[r2SCAN+rVV10] Ba2La2Se5 [Cmcm]: bulk modulus K = 46 GPa
[Eliashberg theory (on r2SCAN's linear response, with PBEsol's spin-orbit correction)] ThOs2Al2B [P4/mmm, tetragonal], spin-orbit: if heavy: ξ0 (clean limit, r2SCAN + any SOC correction) = 262 nm, relative spread of the superconducting gap over the Fermi surface (r2SCAN, with any SOC correction) = 66 %, λ⟨ω²⟩ (r2SCAN, with any SOC correction) = 258 meV²
[perturbation theory (r2SCAN)] Ag2Ga2Te3S [C2, monoclinic], temperature: 600, bands: hse06, carriers: holes, doping: 19: electronic contribution to the dielectric constant as entered in AMSET = 9.0
[r²SCAN] CaZnTeSe [R3m, rhombohedral]: ε∞ (r2SCAN) = 5.48